Computed values

W [Im$\bar{3}$m, #229], N atoms dispersed at random in the lattice interstices, 3.0 defects per 100 lattice sites / LDA on PBEsol geometries / density of states at the Fermi level 0.51 states/(eV atom)
WSi$_{2}$ [I4/mmm, #139], N atoms dispersed at random in the lattice interstices, 12.2 defects per 100 lattice sites / LDA on PBEsol geometries (remark: a cell changed shape, which a film might not allow) / density of states at the Fermi level 0.22 states/(eV atom)
NiSi [Pnma, #62], C atoms dispersed at random in the lattice interstices, 12.0 per 100 host sites, initial site from a DFT search / LDA on PBEsol geometries (remark: the interstitials may not be on their most stable site; a cell changed shape, which a film might not allow; not fully relaxed) / density of states at the Fermi level 0.34 states/(eV atom)
AlRu [Pm$\bar{3}$m, #221], free-standing (110) nanofilm (thickness 0.63 nm), thickness: 3 atomic layers, adsorbate: O (ordered, top side only), coverage: 7.9 atoms/nm² / DFT (r2SCAN) (remark: magnetic here, unlike the bulk, perhaps spuriously; functionals differ widely on its moments) / density of states at the Fermi level (per atom of the conductor) 0.682 states/(eV atom)
TiAl$_{3}$ [I4/mmm, #139], random distribution of Ti on the Al sublattice, tetragonal D022, Al-site defect fraction 16%, equivalent to 12.0 in every 100 lattice sites / LDA on PBEsol geometries / density of states at the Fermi level 0.75 states/(eV atom)
TiSi$_{2}$ [Fddd, #70], random distribution of C on the Si sublattice, 11.9 defects per 100 lattice sites, i.e. 18% of the Si sublattice / DFT (PBEsol) (remark: the lattice partly rebuilt itself on relaxing) / density of states at the Fermi level 0.42 states/(eV atom)
MoP [P$\bar{6}$m2, #187], free-standing (0001) nanofilm (thickness 1.11 nm), 7 atomic layers, Mo-terminated on both sides, ordered N adlayer of 5.5 atoms/nm² on the top surface / PBEsol on rescaled r2SCAN geometries / density of states at the Fermi level (per atom of the conductor) 0.719 states/(eV atom)
NbAs [I4$_{1}$md, #109], freestanding 0.44-nm-diameter nanowire oriented along the [100] direction, 3 atoms per unit cell, composition NbAs$_{2}$ / RPBE on rescaled r2SCAN geometries / density of states at the Fermi level 0.680 states/(eV atom)
Ir [Fm$\bar{3}$m, #225], freestanding 1-nm-diameter nanowire oriented along the [100] direction, 21-atom repeat unit / PBEsol + non-self-consistent spin-orbit coupling on rescaled r2SCAN geometries / density of states at the Fermi level 1.13 states/(eV atom)
TiAl [P4/mmm], free-standing 1.83 nm thick (001) film, indices of the four-atom cell, 9 atomic layers, both faces Al-terminated / DFT (r2SCAN) / density of states at the Fermi level 0.641 states/(eV atom)
TaN [P$\bar{6}$m2, #187], random distribution of Cl on the N sublattice, 11.8 defects per 100 lattice sites, i.e. 24% of the N sublattice / r2SCAN on PBEsol geometries (remark: the lattice partly rebuilt itself on relaxing; a cell changed shape, which a film might not allow; not fully relaxed) / density of states at the Fermi level 0.32 states/(eV atom)
CoSi [P213], free-standing 1.75 nm thick (100) film, 32 atomic layers, both faces Co/Si-terminated and cut 1.32 Å above the next Co/Si layer / RPBE on rescaled r2SCAN geometries (remark: functionals differ widely on its moments) / density of states at the Fermi level 0.438 states/(eV atom)
CoSi$_{2}$ [Fm$\bar{3}$m, #225], C atoms dispersed at random in the lattice interstices, 12.1 per 100 host sites, initial site from a DFT search / r2SCAN on PBEsol geometries (remark: the interstitials may not be on their most stable site; the lattice partly rebuilt itself on relaxing; some light atoms bonded to each other; not fully relaxed) / density of states at the Fermi level 0.25 states/(eV atom)
Mo [Im-3m], free-standing 0.95 nm thick (100) film, 6 atomic layers / PBEsol + non-self-consistent spin-orbit coupling on rescaled r2SCAN geometries / density of states at the Fermi level 0.875 states/(eV atom)
a-Al$_{3}$Y, quenched from the melt / DFT (PBEsol) (remark: a learned potential made the glass) / density of states at the Fermi level 0.49 states/(eV atom) / energy above the P63/mmc crystal 0.192 eV/atom
AlNi [Pm$\bar{3}$m, #221], free-standing (110) nanofilm (thickness 0.61 nm), thickness: 3 atomic layers, adsorbate: F (ordered, top side only), coverage: 8.6 atoms/nm² / PBEsol on rescaled r2SCAN geometries / density of states at the Fermi level (per atom of the conductor) 0.511 states/(eV atom)
Os [P6$_{3}$/mmc, #194], free-standing (0001) nanofilm (thickness 2.38 nm), 11-atomic-layer-thick film / DFT (r2SCAN) / density of states at the Fermi level 0.669 states/(eV atom)
WC [P-6m2], randomly placed W vacancies, 5.9 per 100 lattice sites, or 12% of the W sites / LDA on PBEsol geometries (remark: some light atoms bonded to each other) / density of states at the Fermi level 0.29 states/(eV atom)
Mo$_{3}$Si [Pm$\bar{3}$n, #223], random distribution of molybdenum vacancies, 12.0 defects per 100 lattice sites, i.e. 16% of the Mo sublattice / LDA on PBEsol geometries / density of states at the Fermi level 0.62 states/(eV atom)
Co [Fm$\bar{3}$m, #225], free-standing (100) nanofilm (thickness 1.21 nm), 7-atomic-layer-thick film / RPBE on rescaled PBEsol geometries / density of states at the Fermi level 1.09 states/(eV atom)
AlMo$_{3}$ [Pm$\bar{3}$n, #223], O atoms dispersed at random in the lattice interstices, 6.2 defects per 100 lattice sites / r2SCAN on PBEsol geometries / density of states at the Fermi level 0.47 states/(eV atom)
IrSi [Pnma, #62], free-standing (100) nanofilm (thickness 0.83 nm), 9-atomic-layer slab, Si-terminated on both sides, unrelaxed spacing of 1.00 Å to the subsurface Ir layer / RPBE on rescaled r2SCAN geometries / density of states at the Fermi level 0.561 states/(eV atom)
Al$_{2}$Cu [I4/mcm, #140], random distribution of Al on the Cu sublattice, 6.2 defects per 100 lattice sites, i.e. 19% of the Cu sublattice / r2SCAN on PBEsol geometries / density of states at the Fermi level 0.27 states/(eV atom)
HfN [Fm-3m], randomly placed Si atoms on Hf sites, 12.0 per 100 lattice sites, or 24% of the Hf sites / DFT (PBEsol) (remark: the lattice partly rebuilt itself on relaxing; not fully relaxed) / density of states at the Fermi level 0.26 states/(eV atom)